| Crystal | Space group | Method | Remark | Net magnetic moment [μB per atom] |
|---|---|---|---|---|
| Sc$_{5}$GaN$_{5}$ | P4/mmm | r2SCAN meta-GGA | - | 0.0 |
| GaSnTaO6 | P42nm | r2SCAN meta-GGA | - | 0.0 |
| olivine-type Mg$_{2}$SiS$_{4}$ | - | r2SCAN+rVV10 | - | 0.0 |
| ZnBeS2 | Pca21 | HSE06 hybrid DFT | - | 0.0 |
| RbSrCaNF$_{2}$ | P3m1 | r2SCAN meta-GGA | - | 0.0 |
| Ge$_{4}$Se$_{3}$S | Pmn2$_{1}$ | r2SCAN meta-GGA | - | 0.0 |
| CsRbGa$_{2}$S$_{4}$ | C2/c | r2SCAN meta-GGA | - | 0.0 |
| Zr$_{4}$TiAgIn$_{2}$ | I4/mcm | r2SCAN meta-GGA | the magnetic order is undecided | 0.5 |
| CaNi$_{5}$ | P6/mmm | r2SCAN meta-GGA | - | 0.4 |
| Sr2Zr3N5 | P21/m | r2SCAN meta-GGA | - | 0.0 |
| Cs$_{3}$As | P6$_{3}$cm | r2SCAN+rVV10 | - | 0.0 |
| ZnH(OH) | Pna2$_{1}$ | r2SCAN meta-GGA | - | 0.0 |